Calculations on a Cd_Ga center in GaAs (gallium monoarsenide) (q = -1) with DFT-r2SCAN yield a distance between Cd and its 4 nearest As neighbours of 2.58 Å and a Cd–As stretching force constant for the 4 nearest As neighbors of 5.5 eV/Å².